Calculated properties

## clean GaN(000-1)-(2×2) surface with Ga adatoms, reaction GeH4(g) → GeH3* + H* (dissociative adsorption; GeH3 goes to the Ga adatom and H to the N rest atom) at an adatom and the nearest rest atom (bare Ga and bare N), slab model with a 1.05 nm² lateral cell
r²SCAN+rVV10 results
formed Ge-Ga bond length in the final state (FS): 2.40 Å
formed H-N bond length in the final state (FS): 1.02 Å

## electron-induced dipolar dissociation of gaseous TiF(OH)2 into TiF(OH)⁺ and OH⁻
PBE0-D3(BJ)//ωB97X-D3(BJ) results
remark: not checked against measurements
reaction threshold energy from thermochemistry at 0 K: 10.73 eV

## gaseous Co(NMe2), name: (dimethylamido)cobalt
ωB97M-V//ωB97X-D3(BJ) results
remark: not checked against measurements; a ground state's spin is unsure; spin-contaminated
ionization energy (adiabatic): 6.74 eV
vertical EA: 0.70 eV
EA_adiab: 0.90 eV

## AlCTi2 (P63/mmc, no. 194), H interstitial migration, highest saddle point along the three-dimensional migration path, H with 1 C in its first coordination shell
r2SCAN results
shortest H-C interatomic distance: 1.12 Å
shortest distance from H to any C site of the undistorted host lattice: 1.04 Å
jump length of H: 1.51 Å

## gaseous SiEt(OMe)3, name: ethyltrimethoxysilane
r²SCAN-D4//ωB97X-D3(BJ) results
remark: not checked against measurements
vertical IP: 9.15 eV
ionization energy (adiabatic): 8.58 eV

## gallium monoarsenide, K interstitial defect (K_i)
HSE06 + a hydrogenic model with r²SCAN's band mass results
remark: a lower state may be missing; spin-orbit coupling matters here, and is left out; this method missed its lab check
E(+1/0) - E_VBM: 1.36 eV
E_CBM - E(+1/0): 0.00 eV

## uncovered amorphous Al2O3 surface, ligand transfer O* + SiF4 → O-SiF3* + F*, which hands F to a top Al atom (originally bonded to 3 O), periodic surface cell, 1.11 nm² in area
rev-vdW-DF2//r²SCAN+rVV10 results
remark: not checked against measurements; one patch of a glass that a learned potential made; the saddle may be that of another motion
E(TS) − E(adsorbed state): -0.02 eV
energy of the transition state relative to the isolated reactants: -1.83 eV
reverse activation barrier, E_a,rev: 0.07 eV
overall barrier height, max(E_j − E_i) for state j after state i: 0.00 eV

## interstitial Zn in amorphous InGaZnO4, charge q = +2, E_F − E_VBM = E_g/2, mean of the per-cell minimum-energy sites
r2SCAN results
remark: not checked against measurements; a learned potential made the glass
formation energy with μ_Zn = E(bulk Zn): -2.58 eV
solution energy relative to a free Zn atom: -4.05 eV

## amorphous HfO2 on amorphous InGaZnO4, mean line of the regular O atoms inside the amorphous HfO2 in a stack
r²SCAN ΔSCF on HSE06 geometries results
remark: one small model of the interface; the band offset between the layers probably has the wrong sign
O 1s core-level binding energy referenced to the a-InGaZnO4 VBM (calibrated against one experimental line): 527.91 eV

## amorphous In-Zn-O with In:Zn = 2:1, In atom (bonded to 5 O; 3.92 Å from the defect) at interstitial H (charge -1; as H on metal; nearest metals In at 1.9 Å, In at 2.1 Å, In at 3.6 Å, In at 3.7 Å and In at 3.8 Å)
r2SCAN results
remark: such values missed their lab check, which had only other elements; a learned potential made the glass; usually not the lowest form at this charge; the sign means little, as η is near 1
quadrupole coupling constant C_Q of ¹¹⁵In: 276 MHz
EFG asymmetry parameter η: 0.90

## gaseous SiCl2(OH2), name: aquadichlorosilicon
ωB97X-D3(BJ) results
Si(center)–Cl(ligand) distance: 2.134 Å
interatomic distance d(Si-O): 2.103 Å
angle subtended at Si by two Cl atoms: 100 degrees
smallest ∠(Cl–Si–O): 87 degrees
θ_max(Cl–Si–O): 88 degrees

## CH2CHCH(CH2)O(a) → CH2CHCHCH2(a) + O(a) on the Ir(111) facet
rev-vdW-DF2 results
remark: this method missed its lab check
forward activation barrier from the adsorbed reactant: 1.01 eV